Calculated properties

compound	case	theory	remark	result
methylated amorphous SiO2 (a model of SiOCH), with 2.8 Si-CH3 and 1.4 OH per nm²	reaction OH* + BuCCH → C6H9* + H2O (BuCCH = 1-hexyne), 1.45 nm² cell, gas at 10 Pa	transition-state theory on HSE06-D3(BJ)//r2SCAN+rVV10	r2SCAN+rVV10 missed its lab check on sticking probabilities; one patch of a glass that a learned potential made; the slab may have a lower form; with estimated vibrations	log10 of the net rate per site in s⁻¹, ignoring competing reactions (150 °C) -19.6; log10 of the net rate per site in s⁻¹, ignoring competing reactions (250 °C) -16.1; log10 of the net rate per site in s⁻¹, ignoring competing reactions (350 °C) -13.6; log10 of the net rate per site in s⁻¹, ignoring competing reactions (450 °C) -11.9
otherwise H-covered Si(110)	band of the bend of SiH bonded to Si (mixed with the bend of SiH bonded to three Si; one mode per cell) at the reacting site after the step SiH2Cl* → SiH* + HCl(g) (at two bonded surface atoms (Si-SiH2Cl and Si-H)), 1.3 nm² cell	r2SCAN+rVV10	the product may have lower forms	share of the named motion in the band 44 %